| formula | system | functional | remark | result |
|---|---|---|---|---|
| Ru(0001), with a quarter layer of O in hcp hollows (2×2) | surface Ru atom (bonded to H and 9 Ru; 1.2 Å below the adsorbate-free surface's top heavy atom) beside the adsorbed product of the step ZnEt2 → ZnEt* + Et*, coverage 0.99 per nm² | PBEsol ΔSCF on r2SCAN+rVV10 geometries | its lab check passed, but had no case like this; the product may have lower forms | EB(Ru 3d5/2) (EF = 0, calibrated to one experimental line) 279.60 eV; ruthenium 3d5/2 core-electron binding energy shift (ΔCEBE) from the same level in the substrate -0.39 eV |
| clean (110) surface of RuAl | surface Ru atom (bonded to H, 6 Al and 4 Ru, and to C of the adsorbate; level with the adsorbate-free surface's top heavy atom; one of 2 alike) beside intact adsorbed CoCp2, coverage 1.00 per nm² | RPBE ΔSCF on r2SCAN+rVV10 geometries | its lab check passed, but had no case like this; partly dissociated, with a bond stretched by over 18%; its calibration, in a metal, may not carry over; at best metastable, as a reacted form is lower | EB(Ru 3d5/2) (EF = 0, calibrated to one experimental line) 278.99 eV |